LDA gives NiO2Sr (space group Cmcm) (non-spin-polarized) (remark: doubtful) a density of states within about 0.4 eV of the Fermi energy of 0.466 states/eV per atom.